First-principles data

Crystal & Space group & System & Functional & Remark & Surface energy [J/m²] & expt. \\
\hline
ordered Mg0.5Cd0.5Se(11-20) surface & R3m & 10.8 Å slab & PBEsol & doubtful: it includes the strain energy of another functional's geometry & 0.42 & - \\
CuO(1 0 1) surface & P4_2/mmc & 5.1 Å slab & PBE+U & doubtful: it includes the strain energy of another functional's geometry & 0.80 & - \\
NiAgCu2(0 1 0) surface & P2_1/m & 7.9 Å slab & EAM (force field) & - & 1.37 & - \\
ordered Sb2Se1.5Te1.5(0 1 0) surface & C2/m & 6.2 Å slab & PET-OMAD-S (machine-learned potential) & doubtful: the cell's symmetry or starting geometry may have kept it from a lower structure & 0.46 & - \\
ordered Mg0.5Zn0.5O(0 1 0) surface & Pmc2_1 & 16.8 Å slab & r2SCAN & - & 1.43 & - \\
MnP-type NiGe(1 0 0) surface & - & 7.9 Å slab & PET-OMat-S (machine-learned potential) & - & 1.63 & - \\
trigonal LiNbO3(11-20) surface & - & 7.8 Å slab & SevenNet-l3i5 (machine-learned potential) & - & 0.96 & - \\
TiWO5(1 0 0) surface & Pmn2_1 & 9.4 Å slab & r2SCAN & - & 0.85 & - \\
4H-Ag(10-10) surface & P6_3/mmc & 4.9 Å slab & MACE-MPA-0 (machine-learned potential) & - & 0.72 & Ag (Fm-3m): mean surface energy 1.12 J/m² (polycrystal) \\
Ta2O5(0 1 0) surface & Cmmm & 6.6 Å slab & PBEsol & doubtful: it includes the strain energy of another functional's geometry & 0.87 & - \\
Ni2Si & Pnma & (010) surface, 5.6 Å film & PBEsol & - & 2.29 & - \\
wurtzite CdTe(10-10) surface & P6_3mc & 12.1 Å slab & PBE & - & 0.18 & - \\
TiMoN2O2(0 0 1) surface & C2/m & 12.6 Å slab & MACE-MPA-0 (machine-learned potential) & - & 0.23 & - \\
Ni2GeSi & Pmc21 & (010) surface, 5.6 Å film & PET-OMat-S (machine-learned potential) & - & 1.79 & - \\
BaPtSi(0 0 1) surface & P2_13 & 6.6 Å slab & CHGNet 0.3.0 (machine-learned potential) & - & 0.48 & - \\
rock salt InN(0 0 1) surface & - & 7.0 Å slab & PBE & doubtful: it includes the strain energy of another functional's geometry & 0.70 & - \\
LaAuAl3(1 0 0) surface & I4mm & 8.8 Å slab & MACE-MPA-0 (machine-learned potential) & - & 1.10 & - \\
L10 PdAu & P4/mmm & (110) surface, 8.0 Å film & PBEsol & - & 1.60 & - \\
PtCu2(0 0 1) surface & Immm & 11.9 Å slab & MEAM (force field) & - & 1.30 & - \\
ordered Zr0.5Ti0.5O2(1 0 0) surface & Pmn2_1 & 7.8 Å slab & PBE & doubtful: it includes the strain energy of another functional's geometry & 0.39 & - \\
wolframite-type MgWO4(0 1 0) surface & - & 17.3 Å slab & r2SCAN & - & 0.66 & - \\
Ti2AlSi3(0 1 0) surface & Amm2 & 7.2 Å slab & PET-OMAD-S (machine-learned potential) & - & 2.17 & - \\
MgHgSeTe & R3m & (11-20) surface, 6.7 Å film & PBE & doubtful: it includes the strain energy of another functional's geometry & 0.28 & - \\
NiCu(0 0 1) surface & P4/nmm & 7.0 Å slab & WC & doubtful: it includes the strain energy of another functional's geometry & 1.84 & - \\
V2TaMoC4(0 1 0) surface & C2/m & 6.0 Å slab & r2SCAN & - & 3.05 & - \\
B1 LaAs(1 1 0) surface & - & 19.7 Å slab & PET-OMAD-S (machine-learned potential) & - & 0.90 & - \\
Li2O(1 1 1) surface & Fm-3m & 13.2 Å slab & WC & doubtful: it includes the strain energy of another functional's geometry & 0.59 & - \\
ScInAl2N4 & P3m1 & (11-20) surface, 6.6 Å film & r2SCAN & doubtful: it includes the strain energy of another functional's geometry & 1.60 & - \\
TiNbGe4 & F222 & (110) surface, 8.6 Å film & PBEsol & - & 2.02 & - \\
ThPt2Si2(1 0 0) surface & P4/nmm & 8.5 Å slab & LDA & doubtful: it includes the strain energy of another functional's geometry & 1.76 & - \\
CaNiZnP2(1 0 0) surface & I-4m2 & 7.7 Å slab & PET-OMat-S (machine-learned potential) & - & 0.70 & - \\
IrPtSi2(0 1 0) surface & Pmc2_1 & 18.2 Å slab & PET-OMAD-S (machine-learned potential) & - & 2.36 & - \\